Calculated properties

Task: estimate the WC result for AgAlPtRu (space group F4̄3m) (remark: doubtful: the smearing may have much effect on the result).
Answer: mean Fermi velocity 2.184 10⁵ m/s and largest spin moment on one atom 0.000 μB

Task: estimate the MGGAC result for Ag₂CuIn (space group P4/mmm) (remark: doubtful).
Answer: mean Fermi velocity 12.34 10⁵ m/s

Q: What does LDA (VWN) give for L21 Fe₂GaTi (biaxially strained by +1.5% in the (001) plane)?
A: The mean Fermi velocity is 1.759 10⁵ m/s, the spin polarisation near the Fermi level is -76.58 % and the largest spin moment on one atom is 0.630 μB.

Task: estimate the PBEsol result for GaNi₃ (space group I4/mmm) (+1.5% axial strain along [110] at fixed cross-section).
Answer: mean Fermi velocity 1.797 10⁵ m/s, energy relative to the unstrained cell 2.287 meV/atom and uniaxial stress, positive in tension 4.356 GPa

Task: estimate the r2SCAN+rVV10 result for CdInPdPt (space group Pmmm) (remark: doubtful).
Answer: mean Fermi velocity 8.253 10⁵ m/s

Task: estimate the LDA result for B11 TiAg (space group P4/nmm) (+1.6% uniaxial strain along [110]) (remark: doubtful).
Answer: mean Fermi velocity 3.509 10⁵ m/s

Task: estimate the HSE06 result for NiAs-type scandium monotelluride (uniaxially strained by -0.8% along [112̄0]) (remark: doubtful).
Answer: mean Fermi velocity 5.089 10⁵ m/s

Q: What does TM give for uranium trialuminide (UAl₃) (space group Pm3̄m) (remark: not the ground state; doubtful)?
A: The mean Fermi velocity is 2.514 10⁵ m/s.

Task: estimate the PBEsol result for SnNiIn2 (space group P3m1) (remark: doubtful).
Answer: mean Fermi velocity 7.272 10⁵ m/s

Task: estimate the WC result for InMgPbSn (space group P4mm) (remark: doubtful).
Answer: mean Fermi velocity 10.32 10⁵ m/s

Q: What does LDA give for MgAu2Ga (space group Fm-3m) (on the lattice of MgAu2Al) (remark: doubtful)?
A: The mean Fermi velocity is 10.70 10⁵ m/s.

Task: estimate the optB88-vdW result for Bi₂Zn (space group P3̄m1) (+1.8% [11̄00]/[0001] shear strain).
Answer: mean Fermi velocity 6.636 10⁵ m/s and shear stress -0.231 GPa